First-principles data

hybrid DFT (HSE06) predicts that a nanosheet of C3NH5Cl has a height between the outermost atoms of 4.482 Å, a lattice constant b of 8.839 Å and a mean distance from the Cl site to its 3 nearest neighbours of 2.066 Å.